crystal	space group	system	method	remark	result
the gas-phase reaction GeMe(NMe2)3 → Ge(NMe2)3 + Me	-	-	a collision-limit estimate on r²SCAN-D4//PBE0-D3(BJ)	not checked against measurements	log₁₀ of the upper-bound high-pressure-limit rate coefficient in s⁻¹ at 200 °C -12.1; log₁₀ of the upper-bound high-pressure-limit rate coefficient in s⁻¹ at 300 °C -6.7; log₁₀ of the upper-bound high-pressure-limit rate coefficient in s⁻¹ at 400 °C -3.0
gas-phase ion-pair formation e⁻ + AlH2(nPr) → AlH2⁻ + nPr⁺ (rearranged) + e⁻	-	-	ωB97M-V//ωB97X-D3(BJ)	not checked against measurements	Eth (thermochemical, 0 K) 9.33 eV
a-HfO2/a-InGaZnO4 interface with a nearby oxygen vacancy	-	6.4 Å deep in the a-InGaZnO4 layer measured from interface 1, bonded to 1 Ga, 2 In and 1 Zn	HSE06	one site in one model; one charge is only metastable; the glass itself may hold the carrier; the defect moves or rebonds away from this site; not converged with the cell's size; a lower structure may be missing; this method missed its lab check	Fermi level above the amorphous InGaZnO4 VBM at which charge states +2 and 0 have equal formation energy 3.26 eV; trap depth below the conduction band of amorphous InGaZnO4, +2/0 transition -0.63 eV; Fermi level above the amorphous HfO2 VBM at which charge states +2 and 0 have equal formation energy 3.02 eV; trap depth below the conduction band of amorphous HfO2, +2/0 transition 2.53 eV
β-ZrF4(100)	-	reaction Zr(THF)* + 4 F* → Zr vacancy + ZrF4(THF)(g) at a top Zr atom (originally bonded to 6 F), 1.54 nm² cell	r²SCAN+rVV10	not checked against measurements	etch product desorption energy 4.07 eV
the aqueous cleavage of the Si-H bond of Si(OH)2F-H by F⁻	-	3 further explicit waters, etchant at 1 mol/L, an alternative to the lowest path found, associative path	PBE0-D3(BJ)/SMD//B3LYP-D4	this method missed its lab check	Gibbs energy of activation at 25 °C taken as the largest increase from the reactants or any preceding minimum 80.2 kJ mol⁻¹
4H-SiC	P63mc	C on Si's site next to interstitial C, 4H polytype, charge -1, Cs symmetry, atom: the other of the defect's two C, with 3 C as neighbours	r2SCAN	-	highest local vibrational mode (LVM) frequency with only this atom allowed to move 1057 cm-1; Einstein-oscillator wavenumber ν̃_E for one atom vibrating along its second-stiffest axis in an otherwise rigid lattice 879 cm-1; lowest vibrational wavenumber from the single-atom partial Hessian (all other atoms frozen) 423 cm-1
disilicon dinitride oxide	Cmc21, #36	selenium dopant on an oxygen site	r2SCAN	-	minimum Se–Si interatomic distance in charge state +1 2.27 angstrom; selenium displacement from the lattice site in the +1 charge state 0.94 angstrom; minimum Se–Si interatomic distance in charge state 0 2.22 angstrom; selenium displacement from the lattice site in the 0 charge state 0.90 angstrom
near-interface oxygen vacancy in a-SiO2/a-InGaZnO4, structural model 2	-	3.2 Å from interface 1 in a-InGaZnO4, coordinated by 2 Ga and 1 Zn	r2SCAN	one site in one model; a nearby site is lower; a lower state of another sort isn't counted; not converged with the cell's size; a lower structure may be missing; the same calculation in HSE06 missed its lab check	effective U for charge state +1 -0.49 eV
tantalum disilicide	P6222, #180	fluorine in an interstitial position, p(HF) = p(H2) = 1 bar, assuming no compound formation	r2SCAN	not checked against measurements	log10 of the fluorine solubility (atoms per host atom) at 100 °C -54.5; log10 of the fluorine solubility (atoms per host atom) at 400 °C -32.3; log10 of the fluorine solubility (atoms per host atom) at 800 °C -21.8
amorphous InGaZnO4 of low density (5.24 g/cm³)	-	O atom (bonded to 4 In; to 3 In without the defect; 3.18 Å from the defect) at an O vacancy (charge 0; the missing O was bonded to 1 In, 1 Ga and 1 Zn; nearest metals Zn at 1.6 Å, Ga at 1.8 Å, In at 2.5 Å, Zn at 2.6 Å and In at 3.1 Å)	r2SCAN	not checked against measurements; a learned potential made the glass; with the core hole its sign may differ	initial-state O 1s core-level shift (CLS) from the mean O binding energy in the defect-free film 0.22 eV; initial-state O 1s core-level binding energy shift relative to the same atom in the defect-free structure 0.41 eV
tungsten monocarbide	P-6m2, #187	freestanding 1.54-nm-diameter nanowire oriented along the [2-1-10] direction, periodic W26C26 cell of 52 atoms, current parallel to the wire, at 300 K	r2SCAN	not checked against measurements; magnetic here, unlike the bulk, perhaps spuriously; functionals differ widely on its moments; its moments gain little, and may vanish with more k-points; the k-mesh may miscount a channel	Sharvin conductance 10.8 G₀; area-normalized ballistic conductance 0.450 ×10¹⁵ S/m²; (G_bal/A)/(G_bal/A)_bulk 1.70; conductivity normalised by its bulk value at the same constant τ 1.50; majority-spin ballistic conductance fraction G_maj/(G_maj + G_min) 49 %
Ti at the Σ5 (210)[001] symmetric tilt grain boundary of Ir (fcc)	-	taking the place of iridium atoms, 1.21 solute atoms per square nanometre	r2SCAN	-	shortest Ti-Ir contact 2.58 angstrom; Bader partial charge on the Ti solute 1.62 e; normal expansion relative to the clean grain boundary 0.00 angstrom
clean Mo(110)	-	surface Mo atom (bonded to 10 Mo, and to Hf of the adsorbate; 0.1 Å below the adsorbate-free surface's top heavy atom) beside intact adsorbed Hf(OMe)4, 0.89 nm⁻² coverage	RPBE ΔSCF on r²SCAN+rVV10 geometries	its lab check passed, but had no case like this	Mo 3d5/2 binding energy (referenced to the Fermi level, calibrated to one measured line) 227.41 eV; Mo 3d5/2 core-level shift with respect to the substrate line -0.49 eV
Co(CO)3 adsorbed on Si-terminated CoSi2(111)	-	-	r²SCAN+rVV10//rev-vdW-DF2	the same calculation in rev-vdW-DF2 missed its lab check; some starts fell apart, so it may be short-lived	formation energy w.r.t. Co(s) + CH4(g) + H2O(g) + H2(g) 5.37 eV
nitrogen incorporated in place of oxygen in an amorphous Ga-Zn-O network (Ga-to-Zn ratio of 5 to 1)	-	in place of an O atom that had three Ga neighbors at 1.83, 1.86 and 1.93 Å, Fermi level at the bottom of the conduction band, with 1/2 N2 and 1/2 O2 as references	HSE06	a learned potential made the glass; not checked against measurements, and a related check on crystals missed; one site in one model	defect formation energy E^f[X^q] for q = +1 5.96 eV
non-crystalline In–Ga–Zn oxide with [In]:[Ga]:[Zn] = 10:1:1	-	O atom (of a hydroxyl; neighbours Ga at 1.95 Å (which has 4 O), In at 2.40 Å (6 O), In at 2.58 Å (6 O); H at 0.989 Å; 0.99 Å from the defect) at interstitial H (charge -1; as a hydroxyl; nearest metals Ga at 2.4 Å, In at 2.8 Å, In at 3.0 Å, In at 3.1 Å and In at 3.1 Å)	r2SCAN	not checked against measurements; a learned potential made the glass; metals trap two of the electrons, and in HSE06 such forms are almost never as stable as charge +1; includes a lasting rearrangement of the glass; without the cell's charged background, about 0.2 eV higher per unit of positive charge; with the core hole its sign may differ	initial-state O 1s core-level shift (CLS) from the mean O binding energy in the defect-free film 0.67 eV; initial-state O 1s core-level binding energy shift relative to the same atom in the defect-free structure 0.37 eV